Calculated properties

- CdSrGe₂As₄ in P1, No. 1: DFT-r2SCAN cell volume per atom 25.7 Å³ per atom